DFT results

Ba1 Co2 F6 [P-31m, #162] / DFT-HSE06 / enthalpy of formation: -3.06 eV per atom
Ba1 Bi1 Cu1 Se3 [P2_1/m, #11] / MACE-MPA-0+D3(BJ) (machine-learned potential) / enthalpy of formation: -0.91 eV per atom
Ba1 In2 Y1 [P4/mmm, #123] / DFT-r2SCAN / enthalpy of formation: -0.59 eV per atom
LiCaCoH6 [F-43m] / DFT-HSE06 / enthalpy of formation: -0.48 eV per atom
Mg8S6TeSe [I-42m] / r2SCAN+rVV10 / enthalpy of formation: -1.55 eV per atom
O4 Sc4 Se4 Ti1 [C2/m, #12] / BEEF-vdW (remark: doubtful: it includes the strain energy of another functional's geometry) / enthalpy of formation: -2.48 eV per atom
Fe4 Rh5 Zn1 [P4/mmm, #123] / r2SCAN+rVV10 / enthalpy of formation: -0.30 eV per atom
Be1 Hg3 Te4 [Amm2, #38] / mBEEF / enthalpy of formation: -0.25 eV per atom
Al1 Cr3 Y2 [R-3m, #166] / DFT-PBEsol / enthalpy of formation: 0.19 eV per atom
ScHfRuCo [P4mm] / MACE-MPA-0 (machine-learned potential) / enthalpy of formation: -0.58 eV per atom
Ca1 Cu3 O12 Si4 [Im-3, #204] / DFT-PBEsol / enthalpy of formation: -2.09 eV per atom
FeNiB [Pnma] / DFT-PBEsol / enthalpy of formation: -0.32 eV per atom
ordered Ba0.5Sr0.5PtPb3 [Amm2, #38] / SCAN (remark: doubtful: it includes the strain energy of another functional's geometry) / enthalpy of formation: -0.57 eV per atom
Re1 S5 Se1 W2 [Cm, #8], nanosheet, 1L / SOGGA (remark: doubtful: it includes the strain energy of another functional's geometry) / enthalpy of formation: -0.65 eV per atom
Cu5 Pd4 [Immm, #71] / PET-MAD-S 1.6 (machine-learned potential) / enthalpy of formation: -0.09 eV per atom
Ag2 Ga2 O1 S3 [C2, #5] / SevenNet-l3i5 (machine-learned potential) / enthalpy of formation: -0.65 eV per atom
Au6In5Bi [R32] / DFT-HSE06 / enthalpy of formation: -0.21 eV per atom
O7 Sc2 Zr2 [C2/m, #12] / rSCAN (remark: doubtful: it includes the strain energy of another functional's geometry) / enthalpy of formation: -3.68 eV per atom
Co1 Sn4 [Ccce, #68] / DFT-PBEsol / enthalpy of formation: -0.11 eV per atom
ordered ZnTe0.2S0.4Se0.4 [P1, #1] / DFT-PBEsol / enthalpy of formation: -0.66 eV per atom
Na4 O4 Pt1 [I4/m, #87] / r2SCAN+rVV10 / enthalpy of formation: -1.30 eV per atom
Al1 C2 Ti1 V3 Zn1 [Cm, #8] / MACE-MPA-0 (machine-learned potential) / enthalpy of formation: -0.52 eV per atom
Fe5 Pt1 [R-3m, #166] / DFT-PBEsol (remark: not the ground state) / enthalpy of formation: 0.59 eV per atom
Lu3 Nb1 O7 [Cmcm, #63] / DFT-r2SCAN / enthalpy of formation: -3.61 eV per atom
Sc2Te3 [R-3c] / PET-OMat-S (machine-learned potential) / enthalpy of formation: -1.20 eV per atom
Bi1 Ca1 Cl1 O2 [P2_1/m, #11] / DFT (LDA) (remark: doubtful: it includes the strain energy of another functional's geometry) / enthalpy of formation: -2.33 eV per atom
Fe6 Ge6 Mn1 [P6/mmm, #191] / DFT-r2SCAN (remark: doubtful) / enthalpy of formation: -0.04 eV per atom
Ba3Pb5 [Cmcm] / r2SCAN+SOC (remark: doubtful: it includes the strain energy of another functional's geometry) / enthalpy of formation: -0.72 eV per atom
ordered Ga0.5Al0.5P [P2_1/m, #11] / DFT-HSE06 / enthalpy of formation: -0.40 eV per atom
Cs2 I6 Ta1 [Fm-3m, #225] / optPBE-vdW (remark: doubtful: it includes the strain energy of another functional's geometry) / enthalpy of formation: -1.31 eV per atom
Te2 V3 [I4/mmm, #139] / MS-PBEl (remark: doubtful: it includes the strain energy of another functional's geometry) / enthalpy of formation: -0.25 eV per atom
BaCo2Ga5 [Immm] / DFT-HSE06 (remark: doubtful: it includes the strain energy of another functional's geometry) / enthalpy of formation: -0.19 eV per atom